Crystal  Space group  Case  Method  Mean outward shift of the defect site's first shell of neighbours [Å]  Largest shift of a host atom [Å]
trigonal Hg3Zn2CdS3Se3  P31m, No. 157  neutral Hg-on-Se antisite, 36 atoms per supercell  DFT-r2SCAN  0.060  1.064
tetragonal NaAg2SbS4  I-42m, No. 121  neutral missing Na atom, 32 atoms per supercell  DFT-PBE  -0.112  0.126
monoclinic TiMoN2  C2/m, No. 12  neutral missing N atom (next to 2 Mo and 4 Ti), 32 atoms per supercell  DFT-PBEsol  0.049  0.075
trigonal ordered GaSe0.25S0.75  P3m1, No. 156  neutral missing Se atom, -2.4% biaxial strain in the (0001) plane, 32-atom supercell  PBE+D3(BJ)  -0.251  0.265